Calculated properties

compound & case & theory & Sc-N Wiberg bond order (bond to the leaving group) & intrinsic atomic orbital charge on the central Sc [e] & intrinsic atomic orbital charge on the leaving N [e] & Sc-F Wiberg bond order (new bond) \\
\hline
intermediate in the aqueous cleavage of the Sc-N bond of Sc(OH)2(H2O)-NHSc(OH)2(H2O) (a cluster model of ScN) by HF with H3O⁺ & 3 further explicit waters, etchant at 1 mol/L, its parts already together, a path on which the metal first binds the new group; at this point: with the bond whole and a new group other than water on the metal & ωB97M-V/SMD//B3LYP-D4 & 0.51 & 1.45 & -0.99 & 0.69 \\